## ZrSiC₂ [R3m, #160]
GGA-PBEsol results
calculated direct gap E_g,dir: 0.966 eV

## WN [P63mc], C substituting for N, 1 in 18
GGA-PBEsol results
unit-cell parameter a: 2.899 Å
lattice parameter c: 6.370 Å
average distance from the dopant site to its 4 nearest neighbors: 2.040 Å
relative variation of the volume per atom: 0.416 %